Crystal	Case	Functional	Remark	Result
gaseous WF5(SH)	name: pentafluoro(sulfanyl)tungsten	G0W0@ωB97X-D3(BJ)//ωB97X-D3(BJ)	not checked against measurements	binding energy of occupied level 13 (counted from the highest, with levels of like energy grouped) 23.6 eV; binding energy of occupied level 14 (counted from the highest, with levels of like energy grouped) 36.8 eV; binding energy of occupied level 15 (counted from the highest, with levels of like energy grouped) 37.8 eV
gaseous MoCl2(CO)3	name: tricarbonyldichloromolybdenum	G0W0@ωB97X-D3(BJ)//ωB97X-D3(BJ)	not checked against measurements; a ground state's spin is unsure	binding energy of occupied level 13 (counted from the highest, with levels of like energy grouped) 19.5 eV; binding energy of occupied level 14 (counted from the highest, with levels of like energy grouped) 20.0 eV; binding energy of occupied level 15 (counted from the highest, with levels of like energy grouped) 24.4 eV; binding energy of occupied level 16 (counted from the highest, with levels of like energy grouped) 35.6 eV
gaseous Co(MeCp)(C4H6)	name: (butadiene)(methylcyclopentadienyl)cobalt	G0W0@ωB97X-D3(BJ)//ωB97X-D3(BJ)	not checked against measurements	binding energy of occupied level 13 (counted from the highest, with levels of like energy grouped) 13.8 eV; binding energy of occupied level 14 (counted from the highest, with levels of like energy grouped) 14.7 eV; binding energy of occupied level 15 (counted from the highest, with levels of like energy grouped) 16.5 eV; binding energy of occupied level 16 (counted from the highest, with levels of like energy grouped) 16.8 eV; binding energy of occupied level 17 (counted from the highest, with levels of like energy grouped) 17.5 eV; binding energy of occupied level 18 (counted from the highest, with levels of like energy grouped) 18.0 eV
gaseous Y(MeCp)	name: (methylcyclopentadienyl)yttrium	G0W0@ωB97X-D3(BJ)//ωB97X-D3(BJ)	not checked against measurements; a ground state's spin is unsure	binding energy of occupied level 13 (counted from the highest, with levels of like energy grouped) 21.5 eV; binding energy of occupied level 14 (counted from the highest, with levels of like energy grouped) 22.5 eV; binding energy of occupied level 15 (counted from the highest, with levels of like energy grouped) 24.0 eV; binding energy of occupied level 16 (counted from the highest, with levels of like energy grouped) 27.0 eV; binding energy of occupied level 17 (counted from the highest, with levels of like energy grouped) 33.1 eV
gaseous FeI(CO)4	name: tetracarbonyliodoiron	G0W0@ωB97X-D3(BJ)//ωB97X-D3(BJ)	not checked against measurements	binding energy of occupied level 13 (counted from the highest, with levels of like energy grouped) 10.4 eV; binding energy of occupied level 14 (counted from the highest, with levels of like energy grouped) 15.3 eV; binding energy of occupied level 15 (counted from the highest, with levels of like energy grouped) 15.4 eV; binding energy of occupied level 16 (counted from the highest, with levels of like energy grouped) 15.5 eV; binding energy of occupied level 17 (counted from the highest, with levels of like energy grouped) 16.6 eV; binding energy of occupied level 18 (counted from the highest, with levels of like energy grouped) 17.0 eV
gaseous CoI(CO)3	name: tricarbonyliodocobalt	G0W0@ωB97X-D3(BJ)//ωB97X-D3(BJ)	not checked against measurements; a ground state's spin is unsure	binding energy of occupied level 13 (counted from the highest, with levels of like energy grouped) 17.3 eV; binding energy of occupied level 14 (counted from the highest, with levels of like energy grouped) 20.0 eV; binding energy of occupied level 15 (counted from the highest, with levels of like energy grouped) 20.0 eV; binding energy of occupied level 16 (counted from the highest, with levels of like energy grouped) 20.2 eV; binding energy of occupied level 17 (counted from the highest, with levels of like energy grouped) 36.2 eV
gaseous MoCpF2	name: (cyclopentadienyl)difluoromolybdenum	G0W0@ωB97X-D3(BJ)//ωB97X-D3(BJ)	not checked against measurements; a ground state's spin is unsure	binding energy of occupied level 13 (counted from the highest, with levels of like energy grouped) 14.2 eV; binding energy of occupied level 14 (counted from the highest, with levels of like energy grouped) 14.3 eV; binding energy of occupied level 15 (counted from the highest, with levels of like energy grouped) 14.3 eV; binding energy of occupied level 16 (counted from the highest, with levels of like energy grouped) 14.8 eV; binding energy of occupied level 17 (counted from the highest, with levels of like energy grouped) 15.0 eV; binding energy of occupied level 18 (counted from the highest, with levels of like energy grouped) 15.2 eV
gaseous La(NMe2)3	name: tris(dimethylamido)lanthanum	G0W0@ωB97X-D3(BJ)//ωB97X-D3(BJ)	not checked against measurements	binding energy of occupied level 13 (counted from the highest, with levels of like energy grouped) 24.2 eV; binding energy of occupied level 14 (counted from the highest, with levels of like energy grouped) 24.6 eV; binding energy of occupied level 15 (counted from the highest, with levels of like energy grouped) 26.4 eV; binding energy of occupied level 16 (counted from the highest, with levels of like energy grouped) 26.9 eV